Simulation summary

r2SCAN gives GaFeVC (space group P-3m1) a volume of 11 Å³ per atom. r2SCAN+rVV10 predicts that GdSeAt (space group Pmmn) has a volume of 38 Å³ per atom. r2SCAN predicts that Cs6U5O28As4 (space group P-1) has a volume of 19 Å³ per atom. r2SCAN predicts that Zn6ScLa5 (space group Immm) has a volume of 25 Å³ per atom.